First-principles data

[r2SCAN] Bi2MgRuO6 [No. 14]: C11 = 232 GPa, C12 = 78.2 GPa, C13 = 61.3 GPa, C22 = 176 GPa, C23 = 73.0 GPa, C33 = 186 GPa
[r2SCAN] Ba2Zn [No. 12]: C11 = 19.0 GPa, C12 = 6.2 GPa, C13 = 6.9 GPa, C22 = 23.0 GPa, C23 = 8.7 GPa, C33 = 24.5 GPa